r²SCAN+rVV10 run on shorted PbTiO3 FeCAP (P4mm phase, (001) orientation) with SrO-terminated SrRuO3(001) on both sides, 17 cation planes thick, ending in TiO2, cubic perovskite SrRuO3 strained to fit the film, abrupt single-domain model, with Nb in place of all the outermost cations at its top interface, polarized away from the top interface, at the interface that the polarization points away from (remark: not checked against measurements) finished: number of contacts from film Nb to electrode Sr, normalized by interface area = 26.6 per nm², shortest Nb(film)–Sr(electrode) distance = 3.51 angstrom, average length of interfacial contacts between Nb atoms of the film and Sr atoms of the electrode = 3.51 angstrom